HSE predicts that hexagonal Cr₃Sn (space group P6₃/mmc) has a heat of formation of 1.0 eV atom⁻¹. MS-B86bl predicts that rhombohedral Bi₂Hg₄Sr (space group R3̄m) (remark: doubtful: it includes the strain energy of another functional's geometry) has a heat of formation of -0.3 eV atom⁻¹. LDA gives tetragonal CoMoNbTi (space group P4mm) (remark: doubtful: it includes the strain energy of another functional's geometry) a heat of formation of -0.2 eV atom⁻¹. MACE-MPA-0 (machine-learned potential) gives tetragonal Co₂GeHfSi (space group P4/mmm) (2/2 SL) a heat of formation of -0.6 eV atom⁻¹. GGA-PBEsol gives rhombohedral InSeSmTe (space group R3m) (1/1 SL) a heat of formation of -1.0 eV atom⁻¹. HSE gives tetragonal BiMg₂SbSr₂ (space group P4/nmm) (2/2 SL) (remark: doubtful: it includes the strain energy of another functional's geometry) a heat of formation of -0.8 eV atom⁻¹. LDA gives hexagonal CGa₂GeTi₄ (space group P6̄m2) (2/2 SL) (remark: doubtful: it includes the strain energy of another functional's geometry) a heat of formation of -0.6 eV atom⁻¹. LDA gives tetragonal In₄PtRh (space group P4/mmm) (1/1 SL) (remark: doubtful: it includes the strain energy of another functional's geometry) a heat of formation of -0.4 eV atom⁻¹. MS-B86bl predicts that rhombohedral AsBiHg₄Sr (space group R3̄m) (2/2 SL) (remark: doubtful: it includes the strain energy of another functional's geometry) has a heat of formation of -0.2 eV atom⁻¹. r²SCAN predicts that SrMg2SnGe (space group P4/mmm) (2 + 2 superlattice) has a heat of formation of -0.5 eV atom⁻¹. LDA gives tetragonal RhTi₂ (space group I4/mmm) (remark: doubtful: it includes the strain energy of another functional's geometry) a heat of formation of -0.6 eV atom⁻¹. LDA gives Hf2Ti2In2AlGa (space group Pmm2) (1 + 1 superlattice) (remark: doubtful: it includes the strain energy of another functional's geometry) a heat of formation of -0.3 eV atom⁻¹.